Relaxed structures from a DFT study of perovskite NaTaO3; (111) film at +2% biaxial strain

They can include metastable forms, forms that only their symmetry keeps from distorting, and reference structures, such as a clean host or a free molecule. Many lattices were held, and may come from another functional. Learned potentials proposed many of the starting structures, and made any amorphous part.

A crystal, started in the perovskite structure (4 Na, 12 O and 4 Ta atoms), loosely relaxed in PBEsol while clamped as a (111) film:
20
Lattice="3.8848 3.8943 -0.0731 3.9683 -3.9683 0 0.0835 0.074 -7.8634" pbc="T T T"
O 6.161 -1.67 -7.869
O 5.733 1.767 -7.908
O 3.995 -1.705 -6.072
O 1.8 0.057 -6.124
Ta 5.947 1.942 -5.98
Ta 2.021 1.984 -5.948
O 6.126 0.022 -5.667
O 3.953 1.813 -5.708
Na 4.028 -0.042 -4.036
Na 3.988 3.854 -4.037
O 5.733 -2.201 -3.939
O 2.193 -1.67 -3.901
O 5.685 -0.017 -2.229
O 3.911 2.19 -2.177
Ta 5.905 1.91 -2.053
Ta 1.979 1.942 -2.011
O 3.953 -2.156 -1.739
O 2.158 0.022 -1.699
Na 3.988 -0.114 -0.069
Na 0.06 -0.042 -0.068

A crystal, started in the perovskite structure (NaTaO3), loosely relaxed in PBEsol while clamped as a (111) film:
{"group": "Pc", "cell": {"a": 7.866, "b": 5.612, "c": 5.509, "beta": 91.49}, "sites": [["Na", "2a", 0.0006, 0.247, 0.5078], ["Na", "2a", 0.4994, 0.2492, 0.4858], ["O", "2a", 0.2223, 0.4713, 0.2821], ["O", "2a", 0.2729, 0.0285, 0.725], ["O", "2a", 0.4981, 0.3006, 0.0129], ["O", "2a", 0.7218, 0.0317, 0.7213], ["O", "2a", 0.7731, 0.4673, 0.2881], ["O", "2a", 0.9978, 0.1994, 0.9977], ["Ta", "2a", 0.2493, 0.251, 0.9989], ["Ta", "2a", 0.7492, 0.2507, 0.9986]]}

A crystal, started in the perovskite structure (NaTaO3), relaxed in PBEsol while clamped as a (111) film:
{"group": "P2_1/c", "cell": {"a": 5.485, "b": 5.612, "c": 9.448, "beta": 123.73}, "sites": [["Na", "4e", 0.2559, 0.0182, 0.7517], ["O", "4e", 0.193, 0.0091, 0.2507], ["O", "4e", 0.2492, 0.7211, 0.0299], ["O", "4e", 0.309, 0.2203, 0.0289], ["Ta", "2a", 0, 0, 0], ["Ta", "2d", 0.5, 0, 0.5]]}

A crystal, started in the perovskite structure (NaTaO3), relaxed in r2SCAN+rVV10 while clamped as a (111) film:
{"group": "P2_1/c", "cell": {"a": 5.443, "b": 5.579, "c": 9.388, "beta": 123.65}, "sites": [["Na", "4e", 0.2577, 0.0263, 0.7521], ["O", "4e", 0.1842, 0.0131, 0.2509], ["O", "4e", 0.2473, 0.715, 0.0348], ["O", "4e", 0.3201, 0.214, 0.0335], ["Ta", "2a", 0, 0, 0], ["Ta", "2d", 0.5, 0, 0.5]]}

A crystal, started in the perovskite structure (NaTaO3), relaxed in LDA while clamped as a (111) film:
{"group": "P2_1/c", "cell": {"a": 5.411, "b": 5.549, "c": 9.331, "beta": 123.62}, "sites": [["Na", "4e", 0.258, 0.0264, 0.7522], ["O", "4e", 0.1826, 0.0139, 0.251], ["O", "4e", 0.2476, 0.7144, 0.0358], ["O", "4e", 0.3217, 0.2133, 0.0344], ["Ta", "2a", 0, 0, 0], ["Ta", "2d", 0.5, 0, 0.5]]}
